DFT results

At the r2SCAN meta-GGA level, orthorhombic TiBa2SiN4 (#29) shows a magnetic moment of 0.0 μB/atom.
According to SCAN, Sr3Pb2Ti6SnO18 (Amm2) has a density of 6.09 g/cm³.
At the r2SCAN meta-GGA level, monoclinic CuTlPSe3 (#14) shows a formation energy of -0.3 eV/atom.
At the linear response in r2SCAN level, monoclinic Pb3Tm5Ge (#12) shows an electron-phonon coupling λ in r2SCAN of 0.30.
At the r2SCAN+rVV10 level, cubic InAg (#221) shows a spin polarisation of the current, negative for the minority spin of 0.00 %, a root-mean-square Fermi velocity of 13.53 10⁵ m/s, a lowest plasma frequency of any direction of 9.11 eV, a resistivity times mean free path of 8.3 10⁻¹⁶ Ω m², a resistivity times mean free path, along the best axis of 8.3 10⁻¹⁶ Ω m² and a resistivity times mean free path, along the worst axis of 8.3 10⁻¹⁶ Ω m².
At the r2SCAN meta-GGA level, orthorhombic In4AuSr(100) (#63) shows a surface energy of 0.6 J/m2.
According to r2SCAN meta-GGA, hexagonal Nb3ScO6 (#182) has a bulk modulus of 183 GPa.
According to r2SCAN meta-GGA, rhombohedral Al7Hf6(11-20) (#166) has a surface energy of 2.0 J/m2.
According to HSE06 hybrid DFT, orthorhombic ScSbTe3 (#70) has a theoretical least direct gap of 1.00 eV, a density of 5.56 g/cm³ and an energy above competing phases of 32 meV/atom.
According to r2SCAN+rVV10, cubic ordered InSb0.25As0.75 (#215) has a shear modulus of 26 GPa and a Young's modulus of 68 GPa.
According to HSE06 hybrid DFT, orthorhombic TlTiO5As (#33) has a theoretical band gap of 4.2 eV.
According to r2SCAN+rVV10, the (001) surface of Tl2Zn3S4 (Ibam) has an ionization potential of 4.5 eV.